DFT results

vacant N site near the boundary between Al2O3 and Al0.25Ga0.75N(0001), 6.1 Å into the Al0.25Ga0.75N from interface 2 (N-face (000-1) Al0.25Ga0.75N against Al2O3), site bonded to 4 Ga
functional: HSE06 hybrid DFT
remark: one site in one model; a metastable level; this method missed its lab check
thermodynamic charge-state transition energy (+1/0) measured from the valence band top of amorphous Al2O3: 4.45 eV
E_CBM(a-Al2O3) − ε(+1/0): 0.98 eV
Fermi level position above the Al0.25Ga0.75N VBM where the stable charge state changes between 0 and -1: 3.35 eV
thermodynamic transition level (0/-1), energy below the conduction band edge of Al0.25Ga0.75N: 0.37 eV
thermodynamic charge-state transition energy (0/-1) measured from the valence band top of amorphous Al2O3: 4.40 eV
E_CBM(a-Al2O3) − ε(0/-1): 1.04 eV

an O vacancy near the interface of amorphous Al2O3 on amorphous SiO2, 3.2 Å into the amorphous Al2O3 from interface 2, at a site bonded to 3 Al
functional: HSE06 hybrid DFT
remark: one site in one model; a metastable level; not converged with the cell's size; an unsure charge correction; a lower structure may be missing; this method missed its lab check
thermodynamic charge-state transition energy (+2/+1) measured from the valence band top of amorphous Al2O3: 4.16 eV
E_CBM(a-Al2O3) − ε(+2/+1): 1.28 eV
thermodynamic charge-state transition energy (+2/+1) measured from the valence band top of amorphous SiO2: 4.64 eV
E_CBM(a-SiO2) − ε(+2/+1): 2.83 eV